DFT results

monolayer α-In2Se3-type In2S2Se whose planes run S, In, Se, In, S from the bottom, in a form with sixfold metals and the middle anion off-centre, on its own relaxed lattice by LDA (remark: not checked against measurements) → relative energy with respect to the polar structure -121.97 meV per 5-atom cell
an α-In2Se3-type monolayer of Ga2S2Se (S-Ga-S-Ga-Se from the bottom), the polar form is the one with its fourfold metal below, in the reversed form with its fourfold metal above, on the polar form's lattice by GGA-PBEsol (remark: not checked against measurements) → relative energy with respect to the polar structure 30.30 meV per 5-atom cell, electrostatic potential difference (top vacuum minus bottom vacuum) 1.621 V